Calculated properties

* ScAlIr2 (P4/mmm): GGA-PBEsol (remark: doubtful: the cell and its end members may not have kept one structure) E_mix (ref. ScIr and AlIr, both Pm-3m) -1.028 meV per atom